Simulation summary

| compound | space group | case | theory | remark | Hall carrier concentration nH at 295 K (from the magnitude of the mean RH) [×10²² cm⁻³] | ratio of Hall mobility to mean free path (in nm) at 295 K [cm²/Vs] |
|---|---|---|---|---|---|---|
| Heusler ScNi2Sn | Fm-3m | r2SCAN structure | r2SCAN with spin–orbit coupling + Boltzmann transport with a constant mean free path | the same calculation in r2SCAN missed its lab check | 3.06 | 1.56 |